DFT results

compound	space group	case	theory	remark	result
Al₂BaS₂Se₂	Cccm	-	GGA-PBEsol	-	transverse speed of sound in a polycrystal 2.283 km/s; elastic Debye temperature 253.4 K
Mo₂Ti₂C₃	C2/m	in the unit cell of Ti₂Cr₂C₃	HISS	-	density of states within about 0.2 eV of the Fermi level 0.252 states/eV per atom
In2Ga2AlP5	I-4m2	-	HISS	doubtful	mean electron mass 0.34 electron masses
Cu₆Sc₃In₂Mg	Immm	-	PET-OMat-S (machine-learned potential)	-	transverse speed of sound in a polycrystal 2.542 km/s; elastic Debye temperature 332.7 K
HgNa₂Rb₂As₂	R3̄m	-	GGA-PBEsol	without LO-TO splitting	top optical phonon 239 cm⁻¹
Bi₂Ni	C2/m	-	HSE	-	lowest optical phonon at the zone centre (negative if imaginary) 54.91 cm⁻¹
Ba2ZrGeO6	P4/mmm	-	rigid-ion Morse (force field)	-	shear modulus (Hill average) 107.1 GPa; Young's modulus (Hill average) 268.5 GPa; elastic constant C11 317.0 GPa; elastic constant C12 102.1 GPa; elastic constant C13 115.6 GPa; elastic constant C33 339.7 GPa
GaAg₂BO₄	I4̄	-	mBJ	doubtful	hole mass (harmonic mean over directions) 4.325 m_e
AlSc₂Y₂N₅	Immm	-	PET-OMat-S (machine-learned potential)	without LO-TO splitting	top optical phonon 657 cm⁻¹
NiPt5Fe2	I4/mmm	-3.6% biaxial strain in the (001) plane	r²SCAN	-	lowest optical phonon at the zone centre (negative if imaginary) 57.62 cm⁻¹
Zn₂SrF₆	C2/m	biaxially strained by +1.2% in the (001) plane	vdW-DF-cx	-	calculated band gap 4.72 eV
TaCu2In	Fm-3m	-	GGA-PBEsol	-	energy of formation 0.19 eV per atom